Simulation summary

Compound, Space group, Case, Functional, Result
trigonal Ni5CuIn9, #157, -, r2SCAN+rVV10, average DOS within approximately ±0.4 eV of the Fermi level 0.284 states/eV per atom
Pt5S3Se6Te, P3m1, +2.25% biaxial strain in the (0001) plane, HSE06+D3(BJ), average DOS within approximately ±0.4 eV of the Fermi level 0.204 states/eV per atom
trigonal TiVS2, #164, -, r2SCAN-L, average DOS within approximately ±0.4 eV of the Fermi level 0.765 states/eV per atom
orthorhombic Ti3TaNb2GeSi2, #38, -, v2-sregTM, average DOS within approximately ±0.4 eV of the Fermi level 0.766 states/eV per atom
rhombohedral Sr8AuN4, #166, +1.2% shear strain between [11-20] and [0001], r2SCAN meta-GGA, average DOS within approximately ±0.4 eV of the Fermi level 0.240 states/eV per atom; elastic strain energy 0.148 meV/atom; shear stress τ 0.102 GPa
monoclinic Ba2CuAuAs2, #12, +2.25% shear strain between [010] and [100], r2SCAN-L, average DOS within approximately ±0.4 eV of the Fermi level 0.152 states/eV per atom
orthorhombic Ti2FeIr2PdZnGa, #24, -1.2% uniaxial strain along [100], vdW-DF2, average DOS within approximately ±0.4 eV of the Fermi level 0.364 states/eV per atom; spin polarization near EF 8.29 %; largest local spin magnetic moment μ_spin 0.444 μ_B
tetragonal Mn2AlSi, #139, spins alternating (100) planes, DFT (PBEsol), average DOS within approximately ±0.4 eV of the Fermi level 0.779 states/eV per atom; largest local spin magnetic moment μ_spin 2.015 μ_B; ΔE vs. FM start 67.74 meV per Mn atom
Sr3TiAl2O9, P-3m1, -, DFT (PBEsol), average DOS within approximately ±0.4 eV of the Fermi level 0.556 states/eV per atom
hexagonal Sc6ZnS2, #189, P-62m order with 0% unlike pairs, DFT (PBEsol), average DOS within approximately ±0.4 eV of the Fermi level 1.187 states/eV per atom
TiSn3S7Te, P3m1, -, r2SCAN+rVV10, average DOS within approximately ±0.4 eV of the Fermi level 0.257 states/eV per atom
trigonal Y9Al3SO2, #164, +0.75% uniaxial strain along [0001], r2SCAN meta-GGA, average DOS within approximately ±0.4 eV of the Fermi level 0.621 states/eV per atom; elastic strain energy 0.444 meV/atom; longitudinal stress in uniaxial tension (+) or compression (−) 0.770 GPa
Ti5Pb3, P63/mcm, -, HSE06 hybrid DFT, average DOS within approximately ±0.4 eV of the Fermi level 0.519 states/eV per atom
Ba3W2N6, I4/mmm, -, vdW-DF-cx, average DOS within approximately ±0.4 eV of the Fermi level 0.142 states/eV per atom
orthorhombic MoIrSi, #62, -, r2SCAN meta-GGA, average DOS within approximately ±0.4 eV of the Fermi level 0.677 states/eV per atom
cubic Fe7InCN, #216, -, DFT (PBEsol), average DOS within approximately ±0.4 eV of the Fermi level 1.124 states/eV per atom; spin polarization near EF -27.28 %; largest local spin magnetic moment μ_spin 3.089 μ_B